Co4SiGe3 in Cm
functional: PET-OMat-S (machine-learned potential)
bulk modulus: 158 GPa

IrCo8 in I4/mmm, (001) surface, 5.3 Å film
functional: HSE06
remark: doubtful: the cells may be in different spin or electronic states, so their differences needn't come from the stated change
density of states within about 0.2 eV of the Fermi level: 0.166 states/eV per atom
spin polarisation near the Fermi level: 7.63 %
largest spin moment on one atom: 2.221 μB

Sc3BiTe2 in I4/mmm, (001) slab, d_slab = 8.8 Å
functional: r²SCAN
mean distance to the nearest neighbour: 2.885 Å
distance between the film's outermost nuclei: 6.329 Å
shortest distance between two atoms: 2.790 Å

PtAuAgZn in P4mm, (110) slab, d_slab = 4.1 Å
functional: optB88-vdW
remark: doubtful: it includes the strain energy of another functional's geometry
surface energy: 1.49 J/m2